With r2SCAN, we obtain for the thallium cadmium antimonide TlCdSb in Pnma a theoretical band gap of 0.0 eV.
With HSE12s, we obtain for intermetallic CoPd<sub>4</sub>Al<sub>5</sub> in P4/mmm a theoretical band gap of 0.0 eV.
Calculations on a (1 1 0) slab of cadmium zinc sulfide CdZnS<sub>2</sub> in Pmc2<sub>1</sub> (3.4 Å thick layer) with LDA yield a theoretical band gap of 2.6 eV.
With HSE06, we obtain for a (1 0 0) slab of iridium monoboride in P4/nmm (17.1 Å thick layer) a theoretical band gap of 0.0 eV.
Calculations on Rb<sub>2</sub>KNaPb<sub>4</sub>Sb<sub>4</sub> in Cm with HSEsol+SOC yield a theoretical band gap of 0.2 eV.
With HSE06, we obtain for a (11-20) slab of Zr<sub>2</sub>SbP in P6<sub>3</sub>/mmc (3.8 Å thick layer) a theoretical band gap of 0.0 eV.
With HSE06, we obtain for the (110) surface of Ta3Cr in P4/mmm (8.9 Å film) a theoretical band gap of 0.0 eV.
With HSE06, we obtain for the (010) surface of Ga2O3 in Pbcn (10.0 Å film) a theoretical band gap of 2.7 eV. In the lab, bulk Ga2O3 (β, C2/m) shows an optical gap of 4.55 eV (single crystal, (010) face, UV transmission).
With PBE0@PBE, we obtain for a 2D slab of indium monosulfide a theoretical band gap of 3.3 eV.
With PBEsol, we obtain for intermetallic Ag<sub>7</sub>Sn<sub>3</sub> in C2/m a theoretical band gap of 0.0 eV.
Calculations on a (1 0 0) slab of rubidium sodium tantalum selenide RbNa<sub>2</sub>TaSe<sub>4</sub> in I-42m (15.1 Å thick layer) with PBEsol yield a theoretical band gap of 1.9 eV.
With HSE03, we obtain for Rb5H3Cl2 in C2/m a theoretical band gap of 3.9 eV.
With HSE06, we obtain for CdCuSi<sub>2</sub>P<sub>4</sub> in I-4 a theoretical band gap of 0.0 eV.
With r2SCAN, we obtain for MgEr2 in I4/mmm a theoretical band gap of 0.0 eV.
Calculations on NiS<sub>6</sub>F<sub>2</sub> in P-1 with N12-SX yield a theoretical band gap of 2.7 eV.
With HSE06, we obtain for the (010) surface of Pd3Au2Al in Cmmm (12.4 Å film) a theoretical band gap of 0.0 eV.
Calculations on a (0 0 1) slab of monoclinic ferric arsenate in P2<sub>1</sub>/c (11.0 Å thick layer) with PBEsol (remark: not the ground state) yield a theoretical band gap of 0.3 eV.
With HISS, we obtain for a (1 0 0) slab of Cu<sub>3</sub>SbTe<sub>4</sub> in I-42m (6.0 Å thick layer) a theoretical band gap of 0.0 eV.
Calculations on a (1 0 0) slab of In<sub>3</sub>B<sub>2</sub>PAs<sub>4</sub> in Imm2 (7.6 Å thick layer) with HISS (remark: doubtful) yield a theoretical band gap of 0.3 eV.
With HSE12, we obtain for intermetallic IrPd<sub>2</sub>Sn<sub>4</sub> in R-3m a theoretical band gap of 0.0 eV.
Calculations on TiTeSe<sub>2</sub> in Pm with HSE06+D3(BJ) yield a theoretical band gap of 0.0 eV.
Calculations on the (001) surface of CuMoO4-III in P-1 (17.4 Å film) with HSE06 (remark: not the ground state) yield a theoretical band gap of 2.7 eV.
Calculations on a (1 0 0) slab of intermetallic CaLa<sub>2</sub>Ru in C2/m (18.8 Å thick layer) with r2SCAN yield a theoretical band gap of 0.0 eV.
Calculations on a 2D slab of copper sulphate in P2<sub>1</sub>/m (2-layer slab) with HISS (remark: not the ground state) yield a theoretical band gap of 4.5 eV.